{"formula": "Cd2PbSe3", "sg": "P3m1, #156", "xc": "DFT (r2SCAN)", "m_e* [mₑ]": 0.24}
{"formula": "InGe2Te3", "sg": "P-3m1, #164", "xc": "DFT (LDA)", "density of states within about 0.2 eV of the Fermi energy [states/eV per atom]": 0.357}
{"formula": "MgCaC3", "sg": "Pmn2_1, #31", "xc": "DFT (r2SCAN)", "calculated E_g^dir [eV]": 2.088}
{"formula": "Ca2Pd4SiGeBi2", "sg": "Amm2", "xc": "SevenNet-0 (machine-learned potential)", "formation enthalpy [eV/atom]": -0.61}
{"formula": "ScTa2Ru3", "sg": "P4/mmm", "case": "on the lattice of LaTa2Ru3", "xc": "DFT (r2SCAN)", "calculated electronic band gap [eV]": 0.00}
{"formula": "Cu2InGaTe4", "sg": "I-42m", "xc": "DFT (r2SCAN)", "lattice parameter a [Å]": 6.141, "c lattice constant [Å]": 12.21, "calculated density [g/cm3]": 5.928, "nearest-neighbor distance averaged over all atoms [Å]": 2.618}
{"formula": "CuAuSc2Ge2", "sg": "P3m1, #156", "xc": "DFT (PBEsol)", "softest optical mode frequency at q = 0 (negative if unstable) [1/cm]": 97.24}
{"formula": "ordered MgS0.5Te0.5", "sg": "R3m, #160", "xc": "GLLB-SC", "calculated E_g^dir [eV]": 3.382}